compound  symmetry  system  theory  result
CuSr₂O₂Cl₂  I4/mmm  300 K  r2SCAN  lattice thermal conductivity κL in the a direction 5.6 W m⁻¹ K⁻¹; lattice contribution to the b-axis thermal conductivity 5.6 W m⁻¹ K⁻¹; lattice thermal conductivity along the c axis 1.2 W m⁻¹ K⁻¹
GeSiTe3  P-31m  at 600 K  r2SCAN+rVV10  median velocity of phonons carrying heat along the worst-conducting direction 1.2 km/s; median heat-carrier lifetime in the least thermally conductive direction 18 ps